Computed values

Ti5La4Si4O22 in C2/m, no. 12
functional: DFT-HSE06
calculated bandgap energy: 0.6 eV

Pt3Ta2S8 in Pbam, no. 55
functional: DFT-HSE06
calculated bandgap energy: 1.1 eV